* InAuAs2 (P-1): PBEsol volume 22 Å³/atom
* triclinic ZrTiMo₂C₄ (P1̄), hafnium at the zirconium position, 1 in 4: HSE06 density of states within about 0.4 eV of the Fermi level 0.242 states/eV per atom
* monoclinic LuH₂O₂Cl (P2₁/m): HSE12 computed band gap 6.9 eV
* cubic Ti₂MoCu (Fm3̄m): EAM (force field) volume 16 Å³/atom
* hexagonal TaTi₃Cu₃ (P6mm): PET-OMAD-S (machine-learned potential) bulk modulus 138 GPa
* (010) monoclinic InGa₃AlSb₅ surface (Cm), 6.6 Å film: PBEsol surface energy 0.6 J/m2
* monoclinic CsZnAs (C2/m), silicon at the arsenic position, 1 in 12: AM05 (remark: doubtful) net spin moment of the cell 0.154 μB, largest spin moment on one atom 0.075 μB
* KInS (Cmcm): PBEsol formation energy -0.8 eV/atom
* monoclinic MnSn₂O₂Cl₂ (C2/m): rVV10 (remark: not the ground state) hole mass (harmonic mean over directions) 1.415 m_e, shear modulus (Hill average) 16.81 GPa, Young's modulus (Hill average) 43.51 GPa, largest spin moment on one atom 4.135 μB, Poisson's ratio (Hill average) 0.294
* trigonal Al₂Si₂P₃Br₃ (P31m): PET-OMAD-S+D3(BJ) (machine-learned potential) elastic constant C44 16.82 GPa, Poisson's ratio (Hill average) 0.146
* tetragonal Sr₂AsBr (I4₁/amd): r2SCAN elastic constant C33 41.16 GPa, elastic constant C44 16.70 GPa, Poisson's ratio (Hill average) 0.224, longitudinal speed of sound in a polycrystal 3.775 km/s, transverse speed of sound in a polycrystal 2.253 km/s, elastic Debye temperature 231.9 K
* triclinic Mg₂Sc₃Ag₃ (P1̄), neutral silver on the magnesium site, 32-atom cell, from the pure elements: r2SCAN formation energy -0.2 eV
* (112̄0) hexagonal BaPdP surface (P6̄m2), 4.2 Å film: r2SCAN+SOC computed band gap 0.0 eV
* BiSbSeTe2 (Cm), sheet, 1 layer: r2SCAN+D4 electron affinity 4.4 eV
* monoclinic AgPtAu₂Al₄ (P2₁): r2SCAN formation energy -0.5 eV/atom
* (001) monoclinic Pt₂Cu₅ surface (C2/c), 6.8 Å film: MEAM (force field) surface energy 1.9 J/m2